Calculated properties

Zn3Ta2O8 (C2/c), Co substituting for Ta, 1 in 4 / r²SCAN+rVV10 / net spin magnetic moment per cell 2 μ_B / largest atomic spin magnetic moment 1.223 μ_B
monoclinic Cd1 Cl6 V2 (C2/m), Nb_V defect, 1-in-6 replacement / DFT (PBEsol) (remark: not the ground state; doubtful: the cells may be in different spin or electronic states, so their differences needn't come from the stated change) / net spin magnetic moment per cell 12 μ_B
cubic Ca2 O7 Ta2 (Fd-3m), Au_Ca defect, 1-in-8 replacement / vdW-DF-cx / net spin magnetic moment per cell 1 μ_B / largest atomic spin magnetic moment 0.521 μ_B
tetragonal Br1 K5 O2 Pd1 (P4/mmm), Sr_K defect (10-fold site), 1-in-20 replacement / DFT (r2SCAN) (remark: doubtful) / net spin magnetic moment per cell 0.489 μ_B / largest atomic spin magnetic moment 0.012 μ_B
LiNbO3-type ZnSnO3 (R3c), Ir_Sn defect, 1-in-8 replacement / r²SCAN+rVV10 / net spin magnetic moment per cell 1 μ_B / largest atomic spin magnetic moment 0.575 μ_B
rhombohedral Cr2 O6 Sc1 V1 (R3), neutral Cr_Sc defect, supercell size: 40 atoms / r²SCAN+rVV10 / net spin magnetic moment per cell 13 μ_B / largest atomic spin magnetic moment 2.564 μ_B
triclinic Al1 Mn1 P1 S6 Y3 (P1), widely separated impurity pair / optB88-vdW (remark: not the ground state; doubtful: the moment doesn't fit the electron count, so bands are partly filled on this k-mesh) / net spin magnetic moment per cell 7.579 μ_B / largest atomic spin magnetic moment 3.553 μ_B
wolframite-type NiMoO4 (P2/c), La substituting for Mo, 1 in 4 / DFT (LDA) (remark: not the ground state) / net spin magnetic moment per cell 4.995 μ_B / largest atomic spin magnetic moment 1.469 μ_B
tetragonal Ca1 O4 Ru1 (I4_1), neutral Cu_i defect, supercell size: 24 atoms / DFT (PBEsol) / net spin magnetic moment per cell 1 μ_B / largest atomic spin magnetic moment 0.477 μ_B
trigonal Fe3 Nb1 O14 Si2 Sr3 (P321), Sb_Si defect, 1-in-6 replacement / r²SCAN+rVV10 (remark: not the ground state) / net spin magnetic moment per cell 44 μ_B / largest atomic spin magnetic moment 3.872 μ_B
cubic Al1 Nb1 O6 Sr2 (Fm-3m), Pd_Nb defect, 1-in-4 replacement / AM05 (remark: doubtful: the moment doesn't fit the electron count, so bands are partly filled on this k-mesh) / net spin magnetic moment per cell 0.594 μ_B / largest atomic spin magnetic moment 0.114 μ_B
monoclinic K2 Se4 Sn1 Th1 (P2/m), neutral Th_K defect (site 2 of 2), supercell size: 32 atoms / r²SCANh (remark: doubtful) / net spin magnetic moment per cell 1 μ_B / largest atomic spin magnetic moment 0.254 μ_B
AlBN2 (P3m1), Ge substituting for B, 1 in 9 / DFT (LDA) (remark: doubtful: the moment doesn't fit the electron count, so bands are partly filled on this k-mesh) / net spin magnetic moment per cell 0.781 μ_B / largest atomic spin magnetic moment 0.097 μ_B
theta-Al2O3 (C2/m), H substituting for O (site 1 of 3), 2.78% H / DFT (LDA) / net spin magnetic moment per cell 1 μ_B / largest atomic spin magnetic moment 0.678 μ_B
tetragonal La1 O8 Si2 Ta1 (I-4), Cl_O defect (site 2 of 2), 1-in-32 replacement / Hartree-Fock / net spin magnetic moment per cell 1 μ_B / largest atomic spin magnetic moment 0.506 μ_B
triclinic As2 Cu1 Fe2 H2 O10 (P-1), Sb_As defect, 1-in-4 replacement / r²SCAN+rVV10 (remark: not the ground state) / net spin magnetic moment per cell 22 μ_B / largest atomic spin magnetic moment 4.045 μ_B
W2CrS4Se2 (P3m1), neutral Se-on-W antisite (site 2 of 2), 36-atom cell / DFT (LDA) / net spin magnetic moment per cell 0.000 μ_B / largest atomic spin magnetic moment 0.006 μ_B
monoclinic H2 Li1 Na1 S2 (C2), As_S defect, 1-in-8 replacement / PBEsol+D3(BJ) / net spin magnetic moment per cell 1 μ_B
chalcopyrite AgAlSe2 (I-42d), Fe_Al defect, 1-in-8 replacement / DFT (PBEsol) / net spin magnetic moment per cell 5 μ_B / largest atomic spin magnetic moment 3.413 μ_B
monoclinic As2 Se3 (C2/m), Mn_As defect (6-fold site), 1-in-12 replacement / PBEsol+SOC / net spin magnetic moment per cell 3.997 μ_B / largest atomic spin magnetic moment 3.586 μ_B / highest atom-resolved orbital moment mL in absolute value 0.026 μ_B
tetragonal Br1 Cs2 Hf1 I5 (I4mm), Te_Br defect, 1-in-4 replacement / r²SCAN+rVV10 / net spin magnetic moment per cell 1 μ_B / largest atomic spin magnetic moment 0.463 μ_B
cubic Cl6 Fr2 In1 Sc1 (Fm-3m), neutral Fr_i defect, supercell size: 30 atoms / DD-r²SCANH (remark: doubtful) / net spin magnetic moment per cell 0.500 μ_B / largest atomic spin magnetic moment 0.167 μ_B
trigonal Al1 N3 Sc1 Y1 (P3m1), neutral v_N defect (site 2 of 6), supercell size: 48 atoms / hybrid DFT (HSE06) (remark: doubtful) / net spin magnetic moment per cell 0.500 μ_B / largest atomic spin magnetic moment 0.020 μ_B
hexagonal S1 Te2 Zn3 (P6_3mc), neutral H_i defect, supercell size: 36 atoms / DFT (LDA) (remark: doubtful: the moment doesn't fit the electron count, so bands are partly filled on this k-mesh) / net spin magnetic moment per cell 0.875 μ_B / largest atomic spin magnetic moment 0.238 μ_B